Calculated properties

crystal & space group & functional & result \\
\hline
monoclinic RbWOBr$_{4}$ & C2/m & r²SCAN+U+rVV10 & Br 4p orbital occupancy per atom 5.4; Br 4p-band center vs. VBM (occupied states) -1.81 eV \\
orthorhombic Y$_{3}$Ni$_{3}$Cu & Cmcm & r2SCAN & Y 4d orbital occupancy per atom 2.2; occupied Y 4d band centre relative to E$_{F}$ -2.17 eV; Ni 3d orbital occupancy per atom 8.9; occupied Ni 3d band centre relative to E$_{F}$ -1.93 eV; Cu 3d orbital occupancy per atom 9.7; occupied Cu 3d band centre relative to E$_{F}$ -3.10 eV \\
tetragonal Sr$_{2}$Ir$_{3}$CuGe$_{4}$ & P$\bar{4}$m2 & r2SCAN & Ir 5d orbital occupancy per atom 8.2; occupied Ir 5d band centre relative to E$_{F}$ -2.86 eV; Cu 3d orbital occupancy per atom 9.7; occupied Cu 3d band centre relative to E$_{F}$ -3.40 eV; Ge 4s orbital occupancy per atom 1.5; occupied Ge 4s band centre relative to E$_{F}$ -9.20 eV \\
2H-SrNiO$_{3}$ & - & r²SCAN+U & Ni 3d orbital occupancy per atom 8.0; Ni 3d-band center vs. VBM (occupied states) -3.77 eV; O 2p orbital occupancy per atom 5.0; O 2p-band center vs. VBM (occupied states) -2.41 eV \\